monoclinic Pb2YTaS6 (space group No. 12) was studied in DFT-PBE, where its average Y-site bond length (6 nearest neighbors) equals 2.709 Å.
Within DFT-PBEsol, monoclinic YGaO3 (space group No. 12) is found to have an average Y-site bond length (6 nearest neighbors) of 2.257 Å.
Within DFT-PBE, monoclinic ScY2Al2N5 (space group No. 12) is found to have an average Y-site bond length (6 nearest neighbors) of 2.400 Å.
YInAl2N4 (space group P2/m) was studied in DFT-PBEsol, where its average Y-site bond length (6 nearest neighbors) equals 2.334 Å.